Calculations on tetragonal aluminum arsenate (#109) with r2SCAN+rVV10 yield an electron density-of-states effective mass of 0.35 m₀, a smallest principal value of the conduction-band effective mass tensor of 0.33 m₀, a heaviest principal electron mass of 0.37 m₀, a CB to CB+1 separation ΔE at the CBM k-point of 2.89 eV, a valence-band DOS effective mass of 1.40 m₀ and a m_h* along the lightest direction of 1.25 m₀.
With r²SCAN, we obtain for rhombohedral ordered Ga1.5Al0.5O3 (#146) an average volume per atom of 9.3 Å3/atom.
Calculations on 3C-GaN (thickness 10 µm, doping 1e16 cm⁻³) with VASP (mBJ) yield a v_drift of electrons at breakdown of 0.938 10⁷ cm/s and a threshold energy for hole-initiated impact ionization of 4.04 eV.
With HSE06, we obtain for orthorhombic Zn4SiPo6 (#21) a calculated direct band gap of 0.80 eV.
Calculations on orthorhombic sodium palladium hydride (NaPd3H2) (#65) with r2SCAN+rVV10 yield a calculated E_g of 0.00 eV.
With r2SCAN+rVV10, we obtain for tetragonal lanthanum rhodium arsenide (LaRhAs) (#129) a calculated E_g of 0.00 eV.
Calculations on CdSeO4 (I41/a) with r²SCAN yield a net magnetization of 0.00 μB per atom.
Calculations on cubic Fe-Be compound FeBe3 (#221) (ISPIN = 1) with PBE yield a theoretical density of 4.12 g/cm^3, an atomisation energy per atom of 4.18 eV/atom and a Fermi-level density of states of 0.82 per eV per atom.
Calculations on Zr2PTe2 (R-3m) with vdW-DF3-opt2 yield a formation enthalpy of -1.16 eV/atom.
Calculations on the (100) surface of AcCuAlSi2 (I4mm) with r²SCAN yield a workfunction of 3.72 eV.
With VASP (PBEsol), we obtain for 400 °C-annealed CdTe with a ZnTe content of 50% and phosphorus doping of 10^18 cm⁻³ (growth conditions: 650 °C, anion share 0.8, 10^−1 bar hydrogen) (remark: in holes, at the solubility limit) a log₁₀(doping limit/cm⁻³) of 18.54.
Calculations on BAs with Be impurities at 10^19.7 cm⁻³, grown at 850 °C under conditions corresponding to 0.6 on a scale from anion-poor (0) to anion-rich (1) with our DFT code (r2SCAN) yield a log₁₀(p/cm⁻³) of 19.70, an acceptor energy level of 0.0464 eV and a dopant chemical potential relative to saturation of 0.136 eV.
With HSE06, we obtain for SnGeO3 (R-3) a calculated direct band gap of 3.91 eV.
With r²SCAN, we obtain for cubic cesium lithium tungstate (#216) a theoretical density of 4.26 g/cm^3 and an atomisation energy per atom of 5.49 eV/atom.
With r²SCAN, we obtain for tetragonal lanthanum vanadium nitride (La3V2N6) (#139) a formation enthalpy of -1.53 eV/atom.
Calculations on trigonal dichromium nitride (#162) (compare: mixture) with LDA against the same mixture yield an energy above the competing phase assemblage in the local-density approximation of -228 meV atom⁻¹.